First-principles data

* Ta2ZnBr5Cl [Cm]: LDA (remark: doubtful: it includes the strain energy of another functional's geometry) formation energy per atom -1.0 eV per atom
* Cr2W, film, in (001) orientation,, thickness t ≈ 13 Å: r2SCAN+SOC (remark: doubtful) near-Fermi-level density of states (DOS, window half-width ≈ 0.2 eV) 0.543 states/eV per atom, maximum atom-resolved spin moment 2.622 Bohr magnetons, magnitude of the largest atomic orbital magnetic moment 0.035 Bohr magnetons
* Sn2CuSr(001) slab [Cmcm, orthorhombic], 4.5 Å thick film: SOGGA near-Fermi-level density of states (DOS, window half-width ≈ 0.2 eV) 0.789 states/eV per atom
* Mn2MoB4(100) slab [Immm, orthorhombic], 7.5 Å thick film: GGA-PBEsol magnetization M 0.6 μ_B/atom
* ScAlGe [I4/mmm], (001) surface, 13.7 Å film: HSE near-Fermi-level density of states (DOS, window half-width ≈ 0.2 eV) 0.325 states/eV per atom
* NpSeO5 [P21/m]: PBEsol+U+D4 maximum atom-resolved spin moment 0.827 Bohr magnetons
* AlAg8(001) slab [I4/mmm, tetragonal], 4.1 Å thick film: GGA-PBEsol surface energy per unit area 1.2 J/m²
* Pt2SnHfSe8 [P2/m, monoclinic], Rh_Pt defect (site 2 of 2), 1 of 4 replaced: HSE (remark: doubtful: it includes the strain energy of another functional's geometry) substitution energy 0.1 eV
* Mn2LaGeSi(100) slab [I4mm, tetragonal], 8.0 Å thick film: r²SCAN (remark: doubtful) work function Φ 3.9 eV
* iodine monochloride [Cm, monoclinic], Br_Cl defect (2-fold site), 1 of 16 replaced: HSE06+D3 calculated max. energy gap near EF 3.148 eV, calculated E_LUMO − E_HOMO 3.148 eV
* wolframite-type gallium tantalate [P2/c, monoclinic], Sc_Ga defect, 1 of 4 replaced: r²SCAN lattice parameter a 4.645 Å, unit cell dimension b 5.609 Å, length of lattice vector c 5.001 Å, avg. dopant–NN distance (6 neighbors) 2.087 Å, change in average atomic volume 2.439 %
* Y2CF2 [P-3m1], (11-20) surface, 9.1 Å film: HSE03+SOC (remark: doubtful: it includes the strain energy of another functional's geometry) surface energy per unit area 1.6 J/m²
* In5Hf6Sb(010) slab [Cmmm, orthorhombic], 13.2 Å thick film: AM05 work function Φ 3.6 eV
* MnV3(110) slab [Fm-3m, cubic], 4.1 Å thick film: BLYP near-Fermi-level density of states (DOS, window half-width ≈ 0.2 eV) 1.256 states/eV per atom
* Ba3SiO5 [I4/mcm], B substituting for Si, 1 in 8: LDA net μ_spin per cell 1 Bohr magnetons, maximum atom-resolved spin moment 0.092 Bohr magnetons
* ordered Ti2Sn0.5Si0.5N [P-6m2, hexagonal], P_N defect, 1 of 8 replaced: vdW-DF3-opt1 (remark: doubtful: it includes the strain energy of another functional's geometry) substitution energy 3.1 eV